Simulation summary

- monoclinic Ba₂GeSbAs [P2₁/m]: r2SCAN+rVV10 electronic DOS at the Fermi energy 0.11 per eV per atom
- rhombohedral Ba₆IrPtAg₂ [R3]: r2SCAN meta-GGA electronic DOS at the Fermi energy 0.76 per eV per atom
- monoclinic Mg₂Cu₂Al₃ [C2/m]: r2SCAN meta-GGA electronic DOS at the Fermi energy 0.25 per eV per atom
- orthorhombic Y₅P₄Te [Immm]: r2SCAN meta-GGA electronic DOS at the Fermi energy 0.19 per eV per atom
- monoclinic CuAu₆Sn [C2/m]: r2SCAN meta-GGA electronic DOS at the Fermi energy 0.26 per eV per atom
- rhombohedral Y₈Si₃Te₄Se [R3̄m]: r2SCAN+rVV10 electronic DOS at the Fermi energy 0.27 per eV per atom
- ScRh5Ga4 [P4/mmm]: r2SCAN meta-GGA electronic DOS at the Fermi energy 0.36 per eV per atom
- cubic NbCo₅ [F4̄3m]: r2SCAN meta-GGA electronic DOS at the Fermi energy 0.93 per eV per atom
- BaPdSi [P213]: r2SCAN meta-GGA electronic DOS at the Fermi energy 0.22 per eV per atom
- monoclinic Ba₂Pt₃SnO₁₂ [Cm]: r2SCAN meta-GGA electronic DOS at the Fermi energy 0.26 per eV per atom
- rhombohedral LaMg₃Ni₈ [R3m]: r2SCAN meta-GGA electronic DOS at the Fermi energy 0.77 per eV per atom
- orthorhombic Sc₄PtGeO [Cmcm]: r2SCAN meta-GGA electronic DOS at the Fermi energy 0.32 per eV per atom